Calculated properties

crystal & symmetry & method & result \\
\hline
Y3Cu & Immm & r2SCAN & field gradient Vzz (Cu) 3.19 ×10²¹ V/m²; field gradient's asymmetry (Cu) 0.76; quadrupole coupling size (Cu) 17.0 MHz; highest NQR line (Cu) 9.26 MHz \\
tetragonal Ag₂AuZn & I4/mmm, no. 139 & r2SCAN & field gradient Vzz (Zn) -0.41 ×10²¹ V/m²; field gradient's asymmetry (Zn) 0.00; quadrupole coupling size (Zn) 1.21 MHz; highest NQR line (Zn) 0.362 MHz \\
InSn & P21/m & r2SCAN & field gradient Vzz (In) -5.71 ×10²¹ V/m²; field gradient's asymmetry (In) 0.02; quadrupole coupling size (In) 107 MHz; highest NQR line (In) 17.8 MHz; field gradient Vzz (Sn) -5.84 ×10²¹ V/m²; field gradient's asymmetry (Sn) 0.07 \\
orthorhombic SrPbSiO₄ & P2₁2₁2₁, no. 19 & r2SCAN & field gradient Vzz (Si) -1.31 ×10²¹ V/m²; field gradient's asymmetry (Si) 0.78 \\